Computed values

lone Ag atom adsorbed on Au(111) with both in-plane lattice constants expanded by 3% by r²SCAN+rVV10 -> d_min(adatom–Au) at the saddle point of the lowest-energy hopping path 2.64 angstrom, z_TS − z_top(clean) for the lowest-barrier hop 1.93 angstrom, Bader charge in the transition state (TS) of the easiest hop 0.24 e, adatom local spin magnetic moment, magnitude, by Hirshfeld analysis at the saddle of the minimum-barrier hop 0.00 μB